First-principles data

LuPaO4 in I41/amd was studied in DFT (r2SCAN), where its electronic permittivity equals 5.09, its lowest optical vibration at Γ equals 111 cm⁻¹ and its highest vibration at Γ, with the longitudinal shift equals 674 cm⁻¹.

Within DFT (r2SCAN), WO3 in P31m is found to have a density of 6.36 g/cm³, an energy above competing phases of 13 meV/atom and a cohesive energy of 6.42 eV/atom. Experiment gives WO3 (P21/c) a density of 7.16 g/cm³ and a cohesive energy of 2439.8 kJ/mol (atomisation enthalpy at 298 K).

orthorhombic Li₃AuS₂ in Ibam, No. 72 was studied in r2SCAN+rVV10, where its energy of formation equals -1.2 eV per atom.

Within r2SCAN linear response, Monte Carlo, rhombohedral MnVTe₂ in R3̄m, No. 166 (transition: Néel) is found to have a Néel temperature by linear response of 183 K. As measured, Mn0.5V0.5Te (alloy, NiAs type, P63/mmc) has a Néel temperature of 205 K (neutron diffraction).